Calculated properties

Calculations on LiSrAmTeO6 [Pc] with r2SCAN meta-GGA yield a magnetization M of 0.60 μB/atom.
With r2SCAN meta-GGA, we obtain for Ti3V3Sb2 [Pmm2] a magnetization M of 0.00 μB/atom.